Simulation summary

With transition-state theory on r2SCAN+rVV10, we obtain for the reaction O-[C5H13O2Si]* + HfCp2Me2 → O-Hf(C5H5)2Me* + [C5H13O2Si]Me (HfCp2Me2 = bis(cyclopentadienyl)dimethylhafnium) at a full inhibitor layer of trimethoxy(propyl)silane (bound by Si(nPr)(OMe)3 + H* → SiC5H13O2* + CH4O; 2.8 per nm²), less one molecule per cell, on amorphous SiO2 with 4.1 OH per nm² (1.45 nm² cell, gas at 10 Pa) (remark: not checked against measurements; a higher saddle may lie on the way; from a constrained structure, not a true saddle; one patch of a glass that a learned potential made; the slab has a lower form; with estimated vibrations) a lg(r_net / s⁻¹) per site, competing pathways excluded, T = 150 °C of -22.4, a lg(r_net / s⁻¹) per site, competing pathways excluded, T = 250 °C of -18.7 and a lg(r_net / s⁻¹) per site, competing pathways excluded, T = 350 °C of -16.2.
With transition-state theory on rev-vdW-DF2//r2SCAN+rVV10, we obtain for the reaction [C2H2N3]H* + MoCl5 → [C2H2N3]MoCl4* + HCl at a full inhibitor layer of 1,2,4-triazole (bound by triazole + OH* → C2H2N3* + H2O; 2.7 per nm²), less one molecule per cell, on amorphous Al2O3 surface with an OH density of 7.2 nm⁻² (1.11 nm² supercell, gas pressure 10 Pa) (remark: not checked against measurements; an unconfirmed saddle; one patch of a glass that a learned potential made; the slab has a lower form; with estimated vibrations) a lg(r_net / s⁻¹) per site, competing pathways excluded, T = 250 °C of -15.6, a lg(r_net / s⁻¹) per site, competing pathways excluded, T = 400 °C of -11.6 and a lg(r_net / s⁻¹) per site, competing pathways excluded, T = 550 °C of -9.7.
Calculations on the reaction C7H5O* + H2O → benzaldehyde + OH* at a full inhibitor layer of benzaldehyde (bound by benzaldehyde → C7H5O* + ½ H2; 2.0 per nm²) on bare W(110) (1.48 nm² cell, gas at 10 Pa) with transition-state theory on rev-vdW-DF2//r2SCAN+rVV10 (remark: r2SCAN+rVV10 missed its lab check on layers' densities and losses; includes a rearrangement of the surface; the loss may only thin the layer) yield a lg(r_net / s⁻¹) per site, competing pathways excluded, T = 150 °C of -31.3, a lg(r_net / s⁻¹) per site, competing pathways excluded, T = 250 °C of -22.0, a lg(r_net / s⁻¹) per site, competing pathways excluded, T = 350 °C of -17.0 and a lg(r_net / s⁻¹) per site, competing pathways excluded, T = 450 °C of -13.5.
Calculations on the reaction Hf(MeCp)2Me(OMe) → Hf(MeCp)2(OMe)* + Me* (Hf(MeCp)2Me(OMe) = methoxo(methyl)bis(methylcyclopentadienyl)hafnium) at a full inhibitor layer of acetic acid (bound by AcOH → C2H3O2* + ½ H2; 7.6 per nm²) on clean (0001) facet of Ru (1.57 nm² supercell, gas pressure 10 Pa) with transition-state theory on optB88-vdW//r2SCAN+rVV10 (remark: not checked against measurements; a surface atom is drawn up, over an unknown barrier; from a constrained structure, not a true saddle; the final products' energy is unknown; with estimated vibrations) yield a lg(r_net / s⁻¹) per site, competing pathways excluded, T = 150 °C of -56.4, a lg(r_net / s⁻¹) per site, competing pathways excluded, T = 250 °C of -46.5 and a lg(r_net / s⁻¹) per site, competing pathways excluded, T = 350 °C of -39.7.
With transition-state theory on optB88-vdW//r2SCAN+rVV10, we obtain for the reaction [C6H3N3]H* + RuO4 → [C6H3N3]ORuO2(OH)* at a full inhibitor layer of benzotriazole (bound by benzotriazole + NH2* → C6H4N3* + NH3; 3.4 per nm²) on amorphous Si3N4 with surface densities of 4.3 NH2 and 4.3 NH per nm² (1.16 nm² supercell, gas pressure 10 Pa) (remark: not checked against measurements; its edge-sharing tetrahedra may be unusually reactive; one patch of a glass that a learned potential made; the slab has a lower form; with estimated vibrations) a lg(r_net / s⁻¹) per site, competing pathways excluded, T = 150 °C of -2.1, a lg(r_net / s⁻¹) per site, competing pathways excluded, T = 250 °C of -1.7 and a lg(r_net / s⁻¹) per site, competing pathways excluded, T = 350 °C of -1.8.
Calculations on the reaction Ru(tmm)(CO)3 → Ru(CO)3* + tmm* (Ru(tmm)(CO)3 = tricarbonyl(trimethylenemethane)ruthenium) at a full inhibitor layer of aniline (bound by aniline → C6H6N* + ½ H2; 5.4 per nm²), less one molecule per cell, on bare Cu(111) (1.48 nm² cell, gas at 10 Pa) with transition-state theory on rev-vdW-DF2//r2SCAN+rVV10 (remark: not checked against measurements; the product can fall back, so it assumes a further step that takes 1 s; the top may be a constrained point on the way into the layer; with estimated vibrations) yield a lg(r_net / s⁻¹) per site, competing pathways excluded, T = 150 °C of -33.7, a lg(r_net / s⁻¹) per site, competing pathways excluded, T = 250 °C of -29.8 and a lg(r_net / s⁻¹) per site, competing pathways excluded, T = 350 °C of -27.1.
With transition-state theory on optB88-vdW//r2SCAN+rVV10, we obtain for the reaction O-H* + HfCp(NMe2)3 → O-Hf(C5H5)(NMe2)2* + HNMe2 (HfCp(NMe2)3 = (cyclopentadienyl)tris(dimethylamido)hafnium) at a full inhibitor layer of butanethiol (bound by BuSH + OH* → C4H9S* + H2O; 3.3 per nm²), less one molecule per cell, on amorphous HfO2 with 6.7 OH per nm² (1.19 nm² cell, gas at 10 Pa) (remark: not checked against measurements; an unconfirmed saddle; one patch of a glass that a learned potential made; the separated products may be too high; with estimated vibrations) a lg(r_net / s⁻¹) per site, competing pathways excluded, T = 150 °C of 4.1, a lg(r_net / s⁻¹) per site, competing pathways excluded, T = 250 °C of 3.5 and a lg(r_net / s⁻¹) per site, competing pathways excluded, T = 350 °C of 1.9.
Calculations on the reaction [C4H7O]* + MoF6 → F* + [C4H7O]MoF5* at a full inhibitor layer of butanal (bound by butanal → C4H7O* + ½ H2; 5.6 per nm²) on bare TiN(100) slab (1.78 nm² supercell, gas pressure 10 Pa) with transition-state theory on optB88-vdW//r2SCAN+rVV10 (remark: not checked against measurements; from a constrained structure, not a true saddle; its electronic state is in doubt; other bonds change too; the adsorbed precursor is ionized, so this holds only at about one per cell; the top may be a constrained point on the way into the layer; with estimated vibrations) yield a lg(r_net / s⁻¹) per site, competing pathways excluded, T = 250 °C of -0.3, a lg(r_net / s⁻¹) per site, competing pathways excluded, T = 400 °C of 0.5 and a lg(r_net / s⁻¹) per site, competing pathways excluded, T = 550 °C of -0.2.